First-principles data

According to r2SCAN+U, MnFe₃Nb₈O₂₄ in P1, no. 1 has an effective mass of electrons at an angle of 4° to the crystallographic b axis of 3.6 m_0, an electron effective mass at 30° from the normal to the bc plane of 8.2 m_0 and an electron effective mass me* at 11° to [101] of 17 m_0.